DFT results

Compound  Symmetry  System  Method  Result  lab value
Hf2SnC MAX phase  P63/mmc  -  Meep, on r2SCAN  wire-grid polarizer extinction ratio at 365 nm 28.7 dB; pass-axis transmittance of the wire grid at 365 nm 65 %  -
Sr2 Te6 Y3  C2/m  (110) face  r2SCAN+rVV10  electron work function 2.87 eV  -
Mg2 S3 Zn1  Cc  -  r²SCAN  optical permittivity ε_opt 4.25  -
SrGa2  P6/mmm  -  r²SCAN  shear elastic modulus 37 GPa; Young's modulus 88 GPa  -
NaInCl3  R3  -  strained cells' stresses (r2SCAN)  longitudinal elastic stiffness given to AMSET 30 GPa  -
La4 Sc1 Te5  R-3m  -  r2SCAN+rVV10  theoretical band gap E_g 0.00 eV  -
In1 P1  -  -  HSE06+D3  theoretical smallest direct gap 1.59 eV; theoretical E_g^SOC 1.56 eV; ρ 4.89 g/cm³; formation energy ΔE_cp relative to the most competing phases -197 meV per atom  band gap 1.34 eV (zinc blende, 300 K), band gap 1.35 eV (300 K), density 4.787 g/cm³ (300 K)
GaAlSb2  P-4m2  -  HSE  volume per atom 29.1 Å^3/atom  -
Cd1 Ge2 P4 Zn1  I-4  -  AMSET without the carriers' screening of phonons (r2SCAN's bands fitted to HSE06's, with spin-orbit coupling)  thermoelectric power from AMSET for 10¹⁹ electrons/cm³ at 600 K -311 μV/K; 1/τ_POP (electrons, pure crystal, 600 K) 22.7 per ps; relative contribution of polar optical phonons to electron scattering in the pure crystal at 600 K 84 %; AMSET n-type conductivity at 600 K for n = 10¹⁹ cm⁻³ 216 S/cm  -
As1 In1 Te1 Zn1  I2₁2₁2₁  (012) face  r2SCAN+rVV10  surface formation energy 0.58 J m-2  -
Ag2AlBS4  I-4  (101) surface  r²SCAN  surface formation energy 0.37 J m-2  -
Cs6 S4 Si1  P6₃mc  -  GGA-PBEsol  volume per atom 38.5 Å^3/atom  -